Ge4S7O (space group P1) by DFT (PBEsol) → effective mass of electrons 0.76 m_e
HfTiSi (space group Fmmm) by DFT (PBEsol) → resistivity ρ at 300 K 27 μΩ·cm
In2GaTe3 (space group P-3m1), ε_biax = +1% in the (0001) plane by SCAN → density of states within about 0.2 eV of the Fermi energy 0.377 states/eV per atom
CaGa2Se4 (space group P-42m) by hybrid DFT (HSE06) → calculated energy band gap 1.9 eV